formula & symmetry & case & functional & calculated band gap [eV] \\
\hline
GeSiO4 & P2/c & (001) surface, 7.0 Å film & HSE06@PBE & 4.80 \\